First-principles data

amorphous Al2O3 with 7.2 OH/nm², Mo(CO)6 adsorbed on a full inhibitor layer of butylphosphonic acid (bound by BuPO3H2 + OH* → PC4H10O3* + H2O; 5.4 per nm²), 1.11 nm² supercell, gas pressure 10 Pa
functional: transition-state theory on optB88-vdW//r²SCAN+rVV10
remark: not checked against measurements; one patch of a glass that a learned potential made; the reference layer relaxed to a lower form; the slab has a lower form; with estimated vibrations
log10 of the equilibrium fractional coverage by the intact molecule, ignoring reactions (250 °C): -7.2

methyl-terminated amorphous SiO2 with residual OH (2.8 Si-CH3 and 1.4 OH per nm²), a model of SiOCH, tricarbonyl(2,3-dimethylbutadiene)ruthenium adsorbed on a full inhibitor layer of (dimethylamino)trimethylsilane (bound by SiMe3(NMe2) + H* → SiC3H9* + C2H7N; 0.7 per nm²), 1.45 nm² supercell, gas pressure 10 Pa
functional: transition-state theory on r²SCAN+rVV10
remark: not checked against measurements; one patch of a glass that a learned potential made; the slab may have a lower form; with estimated vibrations
log10 of the equilibrium fractional coverage by the intact molecule, ignoring reactions (250 °C): -9.6

clean TiN(100) surface, W(CO)6 adsorbed on a full inhibitor layer of butanethiol (bound by BuSH → C4H9S* + ½ H2; 5.6 per nm²), less one molecule per cell,, 1.78 nm² supercell, gas pressure 10 Pa
functional: transition-state theory on optB88-vdW//r²SCAN+rVV10
remark: not checked against measurements; a structure isn't fully relaxed; the reference layer relaxed to a lower form; with estimated vibrations
log10 of the equilibrium fractional coverage by the intact molecule, ignoring reactions (250 °C): -7.5

amorphous Si3N4 with 4.3 NH2 and 4.3 NH per nm², bis(ethylcyclopentadienyl)ruthenium adsorbed on a full inhibitor layer of 2,2,6,6-tetramethyl-3,5-heptanedione (enol) (bound by Hthd + NH2* → C11H19O2* + NH3; 1.7 per nm²), 1.16 nm² cell, gas at 10 Pa
functional: transition-state theory on optB88-vdW//r²SCAN+rVV10
remark: not checked against measurements; one patch of a glass that a learned potential made; the slab has a lower form; with estimated vibrations
log10 of the equilibrium fractional coverage by the intact molecule, ignoring reactions (250 °C): -4.8

clean (0001) surface of ruthenium, tricarbonyl(trimethylenemethane)ruthenium adsorbed on a full inhibitor layer of acetic acid (bound by AcOH → C2H3O2* + ½ H2; 7.6 per nm²), 1.57 nm² supercell, gas pressure 10 Pa
functional: transition-state theory on optB88-vdW//r²SCAN+rVV10
remark: not checked against measurements; with estimated vibrations
log10 of the equilibrium fractional coverage by the intact molecule, ignoring reactions (250 °C): -9.8

clean (110) surface of tungsten, Mo(C6H6)2 adsorbed on a full inhibitor layer of acetic acid (bound by AcOH → C2H3O2* + ½ H2; 7.4 per nm²), 1.48 nm² supercell, gas pressure 10 Pa
functional: transition-state theory on r²SCAN+rVV10
remark: not checked against measurements; a structure isn't fully relaxed; with estimated vibrations
log10 of the equilibrium fractional coverage by the intact molecule, ignoring reactions (250 °C): -9.0